DFT results

| Formula | System | Theory | Remark | Segregation energy from a substitutional site in bulk RuAl (negative if bound) [eV] |
|---|---|---|---|---|
| Si substituting for Al at the Σ5 (210)[001] symmetric tilt grain boundary in RuAl with the CsCl structure | substituting for Al 3.5 Å from the boundary plane, one solute atom per 1.19 nm² | r2SCAN | not checked against measurements | 0.12 |